With HSE06-D3(BJ)//r2SCAN+rVV10, we obtain for the etch step (*Si)3Si(CH3) + HF(g) → (*Si)3SiF + CH4(g) (HF replacing CH3) on (111)-oriented Si with 100% of its top-layer atoms carrying one CH3 apiece (periodic slab with a lateral area of 1.15 nm²) (remark: r2SCAN+rVV10 missed its lab check on barriers) an E_act (adsorbed reactants → TS) of 2.15 eV, a transition-state energy relative to the separated reactants of 2.01 eV and an E(TS) − E(adsorbed products) of 3.39 eV. With HSE06-D3(BJ)//r2SCAN+rVV10 with a CCSD(T) cluster correction, we obtain for the etch step (*O)SiF3 + PF3(g) → *OPF2 + SiF4(g) (PF3 breaking the last Si-O back bond; once the site has reacted with 2 HF) on amorphous SiO2 with 4.1 OH per nm² (at the Si that starts bonded to F at 1.56, F at 1.57, F at 1.57 and O at 1.60 Å, whose 1.60 Å bond breaks, 1.45 nm² cell) (remark: r2SCAN+rVV10 missed its lab check on barriers; a higher saddle may lie on the way; one patch of a glass that a learned potential made; one site of one small amorphous model; the surface is metastable, as it has a lower form) an E_act (adsorbed reactants → TS) of 1.99 eV, a transition-state energy relative to the separated reactants of 1.68 eV, an E(TS) − E(adsorbed products) of 1.56 eV and a ΔE_overall (maximum of later-state minus earlier-state energy, incl. desorption) of 1.99 eV.